First-principles data

Calculations on the first intermediate in the aqueous cleavage of the Si-Ge bond of SiH2(GeH3)-GeH3 (a cluster model of SiGe) by HF2⁻ (2 further explicit waters, etchant at 1 mol/L, associative path; at this point: adduct) with ωB97M-V/SMD//B3LYP-D4 yield a Si-Ge Wiberg bond order (bond to the leaving group) of 0.76, an intrinsic atomic orbital charge on the central Si of 0.61 e, an intrinsic atomic orbital charge on the leaving Ge of 0.00 e and a Si-F Wiberg bond order (new bond) of 0.31.